Simulation summary

When interstitial H near the Si(110)/SiO$_{2}$ interface (0.0 Å into the Si from interface 2, bonded to 1 O at charge +1, bonded to 1 Si at charge -1) is calculated with TASK (remark: one site in one model; its depth differs with its charge; the same calculation in HSE06 missed its lab check), the (+1/-1) charge transition level above the Si VBM is 0.45 eV.